Calculated properties

one-shot HSE06 on r²SCAN+rVV10 orbitals and geometries run on M-phase (P21/c) ZrO₂ (001) film with 6 layers of metal ions and vacuum on both sides, 27 Å² surface cell, 2 NH₃ added to each of the top and bottom faces (remark: not checked against measurements; sensitive to the arrangement of H; the k-mesh can miss a band edge) finished: ionisation energy (mean of both faces) = 5.16 eV
r²SCAN+rVV10 run on free-standing (011) slab of polar orthorhombic (Pca21) HfO₂ with 8 cation layers, polar along c, each face carrying 3 H₂O per 37 Å² surface cell (remark: the same calculation in HSE06 missed its lab check; sensitive to the arrangement of H; the k-mesh can miss a band edge) finished: bulk-based ionization potential (IP) of the positive polar face = 5.42 eV, ionisation energy from the bulk band edge (polarisation's negative face) = 7.93 eV
one-shot HSE06 on r²SCAN+rVV10 orbitals and geometries run on isolated slab with 6 metal-atom layers built from bulk non-polar Pbcn Hf₀.₅Zr₀.₅O₂ in the (100) orientation, Miller indices referred to a 4.9 × 5.7 × 5.2 Å cell, alternating Hf and Zr planes, under +1.5% biaxial strain, clean surfaces (remark: not checked against measurements; the k-mesh can miss a band edge) finished: ionisation energy (mean of both faces) = 8.44 eV, Eea averaged over the two sides = 2.59 eV, theoretical energy band gap (counting any surface states) = 5.8 eV